Simulation summary

PET-OMat-S (machine-learned potential) run on Sc2AlN3 [P-3m1], biaxial ε∥ = +3%, (10-10) plane finished: average lattice thermal conductivity at 300 K = 8.014 W/mK, κ_lat ⊥ c at 300 K = 7.829 W/mK, lattice thermal conductivity parallel to c (300 K) = 8.384 W/mK, isotropic average of the lattice thermal conductivity tensor at 300 K in the absence of isotopic disorder = 8.015 W/mK
PET-MAD-S 1.6+D3(BJ) (machine-learned potential) run on hexagonal LiO, P = 3 GPa finished: average lattice thermal conductivity at 300 K = 11.57 W/mK, κ_lat ⊥ c at 300 K = 13.00 W/mK, lattice thermal conductivity parallel to c (300 K) = 8.724 W/mK, isotropic average of the lattice thermal conductivity tensor at 300 K in the absence of isotopic disorder = 11.77 W/mK
PET-OMAD-S (machine-learned potential) run on wurtzite CdSe, P = 1 GPa finished: average lattice thermal conductivity at 300 K = 6.693 W/mK, κ_lat ⊥ c at 300 K = 6.263 W/mK, lattice thermal conductivity parallel to c (300 K) = 7.553 W/mK, isotropic average of the lattice thermal conductivity tensor at 300 K in the absence of isotopic disorder = 6.871 W/mK [expt.: CdSe (hexagonal, P63mc): thermal conductivity = 6.9 W/(m K) (single crystal, along c, undoped); CdSe (hexagonal, point group 6mm, P63mc) at ambient pressure: thermal conductivity = 6.2 W/(m K) (single crystal, in the basal plane, 293 K); CdSe (wurtzite, P63mc) at ambient pressure: thermal conductivity = 0.09 W/(cm K) (300 K)]
PET-OMat-S (machine-learned potential) run on zinc-blende BN finished: average lattice thermal conductivity at 300 K = 739.3 W/mK, isotropic average of the lattice thermal conductivity tensor at 300 K in the absence of isotopic disorder = 1536 W/mK [expt.: thermal conductivity = 6 W/(cm K), or 600 W/(m K) (cubic, 300 K)]